First-principles data

PtPd6Cu in P4/mmm, tetragonal, neutral Cu on the Pt site (CuPt), 32-atom supercell, referenced to the pure elements; DFT-PBEsol; formation energy: -0.22 eV
Hf3Cu4Si4 in C2/m, monoclinic, neutral H in an interstitial position (H(i)), 33-atom supercell, referenced to the pure elements; r2SCAN+D3(BJ)+SOC (remark: doubtful: it includes the strain energy of another functional's geometry); formation energy: 0.58 eV
WTiSiGe3 in C2, monoclinic, neutral Si on the Ge site (SiGe) (next to 7 Ge, 2 Si, 2 Ti and 3 W), 36-atom supercell, referenced to the pure elements; DFT-PBEsol; formation energy: -0.39 eV
NaICl2 in R-3m, rhombohedral, neutral I on the Na site (INa), 28-atom supercell, referenced to the pure elements; DFT-r2SCAN; formation energy: 4.93 eV
ZrTiMoCu in F-43m, neutral Ti-on-Mo antisite, 32-atom cell, from the pure elements; r2SCAN+rVV10; formation energy: 0.56 eV
ScHfZr2N4 in P2/m, neutral Hf-on-Sc antisite, 32-atom cell, from the pure elements; DFT-HSE06 (remark: doubtful: it includes the strain energy of another functional's geometry); formation energy: 0.76 eV
ScTiPd2 in P4/mmm, tetragonal, neutral Ti on the Sc site (TiSc), 32-atom supercell, referenced to the pure elements; vdW-DF3-opt2 (remark: doubtful: it includes the strain energy of another functional's geometry); formation energy: 0.96 eV
Sn3Ge5 in Pmm2, orthorhombic, neutral Ge vacancy (VGe) (site 1 of 3), 32-atom supercell, Sn-rich conditions; PET-MAD-S 1.6 (machine-learned potential); formation energy: 2.00 eV
Ti2Nb3Ta2C7 in Cm, monoclinic, neutral Ta on the Ti site (TaTi) (site 2 of 2), 42-atom supercell, referenced to the pure elements; DFT-PBEsol; formation energy: 0.58 eV
NbVGe2Sb2 in P4mm, neutral V-on-Nb antisite, 24-atom cell, from the pure elements; DFT-HSE06 (remark: doubtful: it includes the strain energy of another functional's geometry); formation energy: 0.83 eV
IrIn3 in Cmcm, neutral In vacancy (3-fold site), 24-atom cell, In-rich; optB88-vdW (remark: doubtful: it includes the strain energy of another functional's geometry); formation energy: 1.20 eV
Sn3Si2 in Cm, monoclinic, neutral Sn vacancy (VSn) (site 5 of 6), 30-atom supercell, Si-rich conditions; BLYP (remark: doubtful: it includes the strain energy of another functional's geometry); formation energy: -0.04 eV